Simulation summary

1. Ba-Pd-Au-Sn compound Ba2Pd4AuSn3 (P-4m2), point defect V_Au^{0}, 40-atom supercell: DFT-PBEsol (remark: doubtful: it relaxed to a cell whose proportions differ from the given one's by over 8%) density of states within about 0.4 eV of the Fermi level 0.554 states/eV per atom
2. Hf3RhCo2 (P4/mmm): DFT-PBEsol (remark: without LO-TO splitting) top optical phonon 167 cm⁻¹
3. Ca-V-Ga compound CaV2Ga4 (I4/mmm): DFT-HSE06 calculated band gap 0.00 eV
4. Ba-Pt-Al compound BaPt2Al2 (P4/nmm), point defect Pt_i^{0}, 30-atom supercell: DFT-HSE06 density of states within about 0.4 eV of the Fermi level 0.419 states/eV per atom
5. Hf-Rh-Au compound Hf2RhAu3 (P4mm), point defect Mn_Hf (next to 6 Au and 4 Rh), 1 out of 8: HISS density of states within about 0.4 eV of the Fermi level 0.220 states/eV per atom, spin polarisation near the Fermi level 35.61 %, net spin moment of the cell 6.296 μB, largest spin moment on one atom 4.567 μB
6. Zr-Pt compound Zr3Pt (Pm-3n): DFT-r2SCAN calculated band gap 0.00 eV
7. Y-Rh-Zn-Cd compound YRhZn2Cd2 (Imm2): LDA (VWN) (remark: doubtful: the gap is so narrow that the bands may be crossed or inverted) calculated band gap 0.14 eV
8. rhenium chromium iron silicide (Re8CrFeSi6) (I-42m): revTPSS density of states within about 0.4 eV of the Fermi level 0.694 states/eV per atom, spin polarisation near the Fermi level -0.82 %, largest spin moment on one atom 1.798 μB
9. MnFe2Ni (P3m1), (11-20) surface, 7.3 Å film: HSE12s calculated band gap 0.00 eV
10. Hf2ZrS4Te2 (C2/m), two-dimensional crystal, 1L: HSE06+D3 mean distance to the nearest neighbour 2.605 Å, height between the outermost atoms 3.648 Å, lattice constant a 3.758 Å, lattice constant b 19.44 Å
11. lithium strontium ruthenium oxide (LiSr3Ru2O9) (P-3), point defect V_Ru^{0}, 45-atom supercell: r2SCAN+SOC density of states within about 0.4 eV of the Fermi level 0.519 states/eV per atom
12. ordered Ba2.5Sr0.5Mg2 (P4/mmm), point defect Ca_Ba (4-fold site), 1 out of 20: vdW-DF2 (remark: doubtful: it includes the strain energy of another functional's geometry) substitution energy 0.14 eV
13. ordered PbSe0.6Te0.4(010) surface (Immm), d_slab = 9.4 Å: DFT-PBEsol calculated smallest direct gap 0.550 eV
14. Sr-Pd-Au-In compound Sr2PdAuIn4 (Amm2): DFT-r2SCAN energy of formation -0.67 eV per atom
15. Mg2Rh5B2Ge (P4/mbm), point defect Ga_Ge, 1 out of 4: DFT-HSE06 substitution energy -0.27 eV
16. ordered GaTe0.25S0.75 (Cm), point defect I_S (site 1 of 3), 1 out of 12: HSE06+D3(BJ) calculated widest gap near the Fermi level 1.530 eV, calculated gap between filled and empty levels 0.000 eV
17. PbBrI (Pnma), (010) surface, 11.2 Å film: HSEsol calculated smallest direct gap 3.345 eV
18. Ti-Ga compound Ti3Ga (Pmmn): r2SCAN+rVV10+SOC energy of formation -0.36 eV per atom
19. ReSeTe (P-1): GLLB-SC mean electron mass 2.03 electron masses
20. K2SiAs2 (Ibam), Ga substituting for Si, 1 in 10: DFT-HSE06 (remark: doubtful: the k-mesh, or the interpolation on it, may be too coarse) substitution energy 0.52 eV
21. ordered Zr0.5Ti0.5SnS4 (P2/m), point defect P_S (next to 2 Sn and 1 Ti), 1 out of 16: rVV10 density of states within about 0.4 eV of the Fermi level 0.254 states/eV per atom
22. lead cadmium sulfide (Pb4CdS5) (I4/m), (001) surface plane, d_slab = 11.7 Å: DFT (LDA) electron affinity 3.42 eV
23. V-Al-Sn compound V6AlSn (Pm-3): HSEsol density of states within about 0.4 eV of the Fermi level 1.075 states/eV per atom
24. Ca-Sn-Bi compound CaSn2Bi2 (R-3m), (10-11) surface plane, d_slab = 11.6 Å: DFT-r2SCAN mean distance to the nearest neighbour 2.985 Å, distance between the film's outermost nuclei 11.76 Å, shortest distance between two atoms 2.817 Å
25. Ca6Sn2NS (Fm-3m), In substituting for Sn, 1 in 8: r2SCAN+rVV10 density of states within about 0.4 eV of the Fermi level 0.460 states/eV per atom
26. magnesium hafnium tantalum nitride (Mg3Hf2TaN6) (C2/m), (100) surface plane, d_slab = 19.9 Å: PET-MAD-S 1.6 (machine-learned potential) surface energy 1.36 J/m²
27. Th2NSbO, film, in (100) orientation,, ~10 Å thick, outermost Th replaced by Hf: HISS calculated band gap 0.00 eV
28. lanthanum nickel silicide (La3Ni2Si3) (Cmcm), (110) surface plane, d_slab = 7.6 Å: DFT-PBEsol density of states within about 0.2 eV of the Fermi level 0.843 states/eV per atom
29. Y-Ni-Zn compound YNiZn3 (P21/m): r2SCAN-L (remark: doubtful: it includes the strain energy of another functional's geometry) energy of formation -0.32 eV per atom
30. Cr-Ir compound CrIr2 (Cmcm): DFT-HSE06 (remark: doubtful: it includes the strain energy of another functional's geometry) energy of formation 0.20 eV per atom
31. Ba5Sr4Mg (P4/mmm), (101) surface, 17.2 Å film: DFT-HSE06 work function 2.40 eV
32. potassium lanthanum tantalum oxide (KLa2TaO6) (R3), point defect W_Ta, 1 out of 4: DFT-HSE06 calculated widest gap near the Fermi level 3.118 eV, calculated gap between filled and empty levels 1.581 eV, net spin moment of the cell 1 μB, largest spin moment on one atom 0.476 μB